At the r²SCAN level, hP16-tungsten triboride shows an average volume per atom of 9 Å³ per atom.